Computed values

crystal, space group, system, method, remark, result, experiment
CsPbI3, "R-3c, no. 167", -, hybrid DFT (HSE06), -, calculated E_g 2.26 eV, -
Ga2STe2, "Imm2, no. 44", -, hybrid DFT (HSE06), -, V/N 29.5 Å³/atom, -
Cd2HgS2Se, "Imm2, no. 44", -, DFT-PBEsol, doubtful: the gap is so narrow that the bands may be inverted, harmonic average of the effective mass of holes over crystal directions 0.085 m0, -
CaSnF6, "P312, no. 149", pressurized to 8 GPa, hybrid DFT (HSE06), -, calculated E_g 8.14 eV, -
Mg2CdZn2O5, "R3m, no. 160", -, DFT-PBEsol, -, electron band mass 0.20 m0, -
GdFClI, "R3m, no. 160", -, HSE06+D3(BJ), -, V/N 24.2 Å³/atom, -
NbSe2H, "R3m, no. 160", -, rev-vdW-DF2, -, ΔE_f -0.80 eV atom⁻¹, -
CaLaIrRuSn2, "Pmm2, no. 25", -, DFT (r2SCAN), -, V/N 24.3 Å³/atom, -
Mg2GeO4, Imma, -, rigid-ion Morse (force field), -, incompressibility 151 GPa, Mg2GeO4 (phase not stated): bulk modulus 179 GPa
Sn4SiGe5, "Cm, no. 8", -, DFT-PBEsol, -, N(E) within ~0.2 eV of E_F 0.044 states/eV per atom, -
AgHg2InS4, "I-42m, no. 121", -, DFT (r2SCAN), -, calculated E_g 0.25 eV, -
Au3BiTe4, C2/m, -, DFT-PBEsol, -, lowest optical phonon frequency at Γ (imaginary shown as negative) -38.85 cm-1, -
Mg3GaN3, P4/mmm, -, DFT (r2SCAN), without LO-TO splitting, ω_max(Γ) 824 cm-1, -
Ta2WMo3, "Amm2, no. 38", -, DFT (r2SCAN), -, V/N 16.4 Å³/atom, -
MgZn3STe3, "Pmm2, no. 25", -, DFT-PBEsol, -, calculated E_g 1.22 eV, -
CuSn, "P2_1/m, no. 11", -, DFT (r2SCAN), -, calculated E_g 0.00 eV, -
Cd2Zn4SOTe4, "C2, no. 5", -, DFT (r2SCAN), -, harmonic average of the effective mass of holes over crystal directions 0.205 m0; frequency of the highest optical mode at Γ in the computed cell 368.1 cm-1; mixing enthalpy with respect to Imm2 CdZn2STe2 and Imm2 CdZn2OTe2 -2.819 meV per atom, -
Mn2Fe2PdPt, "P2/m, no. 10", lattice parameters set to Mn2Fe2PdNi values, PBEsol+DMFT, -, max. long-lived d moment (PM state) 3.423 μB; maximum equal-time d-shell moment 3.618 μB, -
Sr2Ir3Ge, "R-3m, no. 166", -, DFT-PBEsol, -, lowest optical phonon frequency at Γ (imaginary shown as negative) -55.46 cm-1, -
BaPtGaSn2, Imm2, -, DFT (LDA), doubtful: it includes the strain energy of another functional's geometry, ΔE_f -0.71 eV atom⁻¹, -
ZnMgPtSb, "F-43m, no. 216", -, N12, -, V/N 17.7 Å³/atom, -
Y2CuGa, "P4/mmm, no. 123", -, DFT-PBEsol, -, N(E) within ~0.2 eV of E_F 0.730 states/eV per atom; mean carrier speed at the Fermi energy 3.367 10⁵ m/s; Voigt–Reuss–Hill shear modulus 37.75 GPa; Hill-averaged Young's modulus 96.83 GPa; stiffness matrix element C11 111.5 GPa; stiffness matrix element C12 50.85 GPa, -
Al2TeS2, Cc, -, r2SCAN+D3(BJ), -, one-third of the trace of the high-frequency dielectric tensor 5.774; long-wavelength refractive index n_∞ averaged over polarisation directions 2.403, -
MgAg2SnS4, "P-42m, no. 111", "-3% biaxial strain in (001), no Poisson relaxation", DSH, -, calculated direct band gap 2.298 eV, -